Simulation summary

Q: What does LDA give for BeSiSb2 (I-42d, No. 122)?
A: The calculated electronic band gap is 0.42 eV.

Q: What does r²SCANh give for Sr2GeO4 (P21/m, No. 11) (at 6 GPa)?
A: The calculated electronic band gap is 5.62 eV.

Q: What does HSE06 give for SrRhSi (P4/nmm, No. 129) (on the lattice of SrCoSi) (remark: without LO-TO splitting)?
A: The highest-frequency Γ mode without LO–TO splitting is 396 cm-1.

Task: estimate the HSE06 result for Hf2S3Te (P3m1, No. 156) (remark: doubtful: it includes the strain energy of another functional's geometry).
Answer: ΔE_f -1.54 eV per atom